We ran r²SCAN on HgCdS2 (space group P-4m2) (remark: doubtful: it includes the strain energy of another functional's geometry) and found that its energy of mixing from HgS and CdS in the F-43m structure is 2.643 meV/atom.